First-principles data

## Ti2Si3C5 [P3m1, no. 156]
HSE results
calculated electronic band gap: 1.48 eV